We ran r2SCAN on α-quartz GeO2 (space group P3221) (remark: doubtful: it includes the strain energy of another functional's geometry) and found that its formation energy is -1.7 eV/atom. In the lab, GeO2 (P3221) shows a formation enthalpy of -131.7 kcal/mol (quartz type).
When SrTi2SnS6 (space group P4/mmm) (at 2 GPa) is calculated with PBEsol, the unit-cell parameter a is 4.662 Å, the c-axis lattice parameter is 9.326 Å, the ρ is 4.051 g/cm^3, the ⟨d_NN⟩ is 2.521 Å, the shortest center-to-vertex distance in the Sn coordination polyhedron is 3.264 Å and the longest center-to-vertex distance in the Sn coordination polyhedron is 3.296 Å.